Calculated properties

Compound	Space group	Theory	Crystallographic density D$_{x}$ [g/cm3]	Average distance from each atom to its closest neighbor [angstrom]	Unit-cell edge length a [angstrom]	c [angstrom]	min. NN distance for B [angstrom]
BSe	P6$_{3}$/mmc, No. 194	r²SCAN+rVV10	5.594	2.374	3.274	5.741	2.374